When ScGaAl2O6 (R3) is calculated with DFT (PBEsol), the reciprocal of the direction-averaged inverse hole effective mass is 1.635 m_e. When lead indium niobate (Pb2InNbO6) (Amm2) is calculated with DFT (PBE), the speed of sound (shear waves, polycrystal) is 1.729 km/s and the Debye temperature (elastic) is 234.3 K. When MnTiAsSb (P3m1) is calculated with DFT (PBE), the D(E) averaged from about 0.2 eV below to about 0.2 eV above EF is 0.689 states/eV per atom, the mean Fermi velocity ⟨vF⟩ is 3.117 10⁵ m/s, the spin polarization around the Fermi energy is 9.46 % and the highest spin magnetic moment among all atomic sites is 3.045 Bohr magnetons. We ran DFT (r2SCAN) on PbH2 (Pnma) and found that its calculated Eg is 1.49 eV. We ran PET-MAD-S 1.6 (machine-learned potential) on Al4PSb2As (Pmm2) (at 2 GPa) and found that its cell volume per atom is 24.6 Å3/atom. We ran DFT (r2SCAN) on CsCa4AsO3 (P-6m2) and found that its reciprocal of the direction-averaged inverse hole effective mass is 2.128 m_e. When MgZn3O4 (Cm) ((001) in-plane biaxial strain of +1.5%) is calculated with DFT (PBE), the reciprocal of the direction-averaged inverse hole effective mass is 0.631 m_e, the total energy per atom referenced to zero strain is 2.809 meV atom⁻¹ and the average of the two in-plane principal stresses (tension taken as positive) is 2.521 GPa. We ran optB86b-vdW on niobium indium carbide MAX phase and found that its D(E) averaged from about 0.2 eV below to about 0.2 eV above EF is 0.459 states/eV per atom. We ran DFT-LDA on GaAl2AsSb2 (P3m1) (-2.25% biaxial strain in the (0001) plane, other dimensions held) (remark: without LO-TO splitting) and found that its highest-frequency Γ mode without LO–TO splitting is 375 1/cm. When Sr5Co2MnO10 (Cm) is calculated with DFT (r2SCAN), the highest spin magnetic moment among all atomic sites is 3.250 Bohr magnetons. When RuNiAl2 (P4/mmm) (+0.8% uniaxial strain along [001]) is calculated with DFT (r2SCAN), the D(E) averaged from about 0.2 eV below to about 0.2 eV above EF is 0.334 states/eV per atom, the mean Fermi velocity ⟨vF⟩ is 5.446 10⁵ m/s, the total energy per atom referenced to zero strain is 0.752 meV atom⁻¹ and the uniaxial stress σ (positive in tension) is 2.224 GPa. When perovskite potassium cobalt fluoride (Pm-3m) (in the unit cell of KCrF3) is calculated with DFT (PBEsol), the average nearest-neighbor distance is 2.232 Å and the mean bond length between the Co site and its 6 nearest neighbours is 2.062 Å. We ran MACE-MPA-0 (machine-learned potential) on HgZnSeTe (P2) (+1.5% biaxial strain in the (001) plane) and found that its cell volume per atom is 27.8 Å3/atom. We ran DFT-LDA on Al5GaN6 (P4/mmm) (on the lattice of Al5InN6) and found that its electron effective mass m* is 0.46 m_e. We ran PW91 on Mo2SiGe3 (Pm) (at 5 GPa) and found that its D(E) averaged from about 0.4 eV below to about 0.4 eV above EF is 0.139 states/eV per atom. We ran GW (G₀W₀@LDA) on InAlAsP (Pmm2) and found that its calculated lowest direct band-gap energy E_dir is 1.518 eV.